r2SCAN run on Hf3ZrO8 (hafnium zirconium oxide) in I-42m, (001) face, 2 O termination above 2 Hf, from the bulk band edges finished: electron affinity = 3.30 eV
HSE06 run on Cu3Mo2O9 (copper molybdenum oxide) in Pnma, (001) face, O termination above O and Mo, from the bulk band edges finished: electron affinity = 5.84 eV
r2SCAN+rVV10 run on C12H10Dy2O16 in P-1, (1-10) surface, ending in HO over H and H, from the bulk band edges (remark: 4f levels left out) finished: electron affinity = 3.79 eV
HSE06 run on Cu2InGaTe4 (copper indium gallium telluride) in I-4, (101) face, Cu termination above Te and Cu, from the bulk band edges finished: electron affinity = 3.94 eV
r2SCAN+U run on Ba2CoF6 (barium cobalt fluoride) in I4/mmm, (102) face, a half-occupied layer of F termination above Ba, from the bulk band edges finished: electron affinity = 2.33 eV
HSE06 run on Hg2ZnS3 in Cmc21, (110) surface, ending in S over HgZnS, from the bulk band edges finished: electron affinity = 4.92 eV
HSE06 run on CuNbO3F in P-1, (010) face, O termination above Cu, from the bulk band edges finished: electron affinity = 4.43 eV
r2SCAN+rVV10 run on C6H6Cl2FeN2S2 in C2/c, (201) face, H termination above H, C, C (out of CCl), Cl (out of CCl), H, S, N and FeC2, from the bulk band edges finished: electron affinity = 2.63 eV
HSE06 run on Rb2PuO2Cl4 in C2/m, (001) face, Rb termination above O, from the bulk band edges finished: electron affinity = 4.45 eV
HSE06 run on C16H26Cu2N4O12 in P-1, (001) face, H (out of H2O) termination above CN and CH3, from the bulk band edges finished: electron affinity = 3.49 eV
HSE06 run on CsErSiS4 in P212121, (010) face, a half-occupied layer of S termination above S, from the bulk band edges (remark: 4f levels left out) finished: electron affinity = 2.62 eV
HSE06 run on BaSrAuAs in F-43m, (111) surface, ending in half a plane of Au over Sr, from the bulk band edges finished: electron affinity = 2.52 eV
HSE06 run on BaMo2(P2O7)2 in C2/c, (010) face, 2 O (out of 6 O) termination above a half-occupied layer of Ba, 2 P, 4 O (out of 6 O) and 2 O, from the bulk band edges finished: electron affinity = 1.32 eV
r2SCAN+U run on FeIn(AsO4)2 in I-4m2, (110) surface, ending in 2 O over FeAs, from the bulk band edges finished: electron affinity = 6.12 eV
r2SCAN run on NdHO (neodymium hydride oxide) in P4/nmm, (100) face, HO termination above 2 Nd, from the bulk band edges (remark: 4f levels left out) finished: electron affinity = 1.95 eV
r2SCAN run on type-I clathrate Si in Pm-3n, (110) surface, ending in half a plane of Si over Si and 2 Si, from the bulk band edges finished: electron affinity = 4.25 eV [experimental value: Si (diamond, Fd-3m): electron affinity 4.05 eV (300 K)]